crystal & space group & system & method & remark & binding energy to the dislocation in charge state +1 (positive = attractive) [eV] \\
\hline
As1 Ga1 & F$\bar{4}$3m, #216 & C substituting for Ga at the Ga-core Lomer edge dislocation, Burgers vector 1/2⟨110⟩, line along ⟨110⟩, glide plane (001), core structure: 5/7 ring, one defect per 16.0 Å of line & dielectric-dependent r2SCAN hybrid on r2SCAN geometries & the same calculation in r2SCAN missed its lab check in Si; includes the potential of a charged line, which depends on the cell; the crystal between the cell's cores is strongly sheared & 2.24 \\